Calculated properties

* InGaZnO4 in a low-density amorphous state at 5.24 g/cm³, In atom (bonded to 5 O; 2.68 Å from the defect) at interstitial H (charge -1; as H on metal; nearest metals Ga at 1.6 Å, In at 2.7 Å, Ga at 2.7 Å, Ga at 2.9 Å and Zn at 2.9 Å): LAK on r²SCAN geometries (remark: such values missed their lab check, which had only other elements; a learned potential made the glass; usually not the lowest form at this charge) C_Q(¹¹⁵In) -379 MHz
* low quartz (SiO2), Re_Si center, net spin 4 μB at charge -1 and 3 μB at charge -2, in a metastable form at charge -2: HISS + one-dimensional multiphonon theory with HSE06 coupling (remark: the spin is unsure; a lower electronic state was found; one vibration describes it poorly; the repulsion is overstated; depends on where the coupling is taken; such values missed their lab check badly, and real capture can be far faster) direct MPE electron capture cross section at 300 K (initial charge -1) 1.2e-18 cm²